compound; symmetry; system; method; average DOS within approximately ±0.4 eV of the Fermi level [states/eV per atom]
MoNb2Ru; #123; Vac_{Mo}[0], 32-atom supercell; r2SCAN; 0.521
SiC; Cm; -; HSE06; 0.060
AsMgPt5; #123; -; TPSS; 0.433
Ba2SrRu3O9; R-3m; -; MS1; 0.580
IrZnGa; P-62m; neutral Ga vacancy, 27-atom cell; HSE06; 0.290
C3Mo4Si; #25; Ga_{Si}, 1 of 4 replaced; LDA; 0.401
NbCoAl5; P4/mmm; Ir substituting for Co, 1 in 4; MS-B86bl; 0.477
Al2AuCaPt; #129; N_{i}[0], 30-atom supercell; optB88-vdW; 0.446